DFT results

compound	method	result
Pnma Fe3C(110) on R-3m KNdS2(10-14)	r²SCAN+rVV10	shortest distance across 2.27 Å; interface dipole 1.33 eV
gold(I) iodide (001) with a palladium silicide (10-10) overlayer	r²SCAN+rVV10	shortest distance across 2.77 Å; interface dipole 0.53 eV
P63/mmc Ti2InN(0001) on Pmn21 Cu3PSe4(110)	r²SCAN+rVV10	shortest distance across 2.40 Å; interface dipole -0.04 eV
silica(101) (P4$_1$2$_1$2) with a zinc germanium nitride (010) overlayer	r²SCAN+rVV10	shortest distance across 1.72 Å
strontium telluride (100) with a tantalum disilicide (10-10) overlayer	r²SCAN+rVV10	shortest distance across 2.78 Å; interface dipole 0.71 eV
copper aluminum ditelluride (103) with a niobium tetratelluride (110) overlayer	r²SCAN+rVV10	shortest distance across 2.62 Å; interface dipole -0.83 eV
calcium sulfate (001) with a gallium(001) overlayer	r²SCAN+rVV10	shortest distance across 2.44 Å; interface dipole 0.30 eV
P4/mmm MnPd(110) on P21/m ZrS3(001)	r²SCAN+rVV10	shortest distance across 2.43 Å; interface dipole -0.53 eV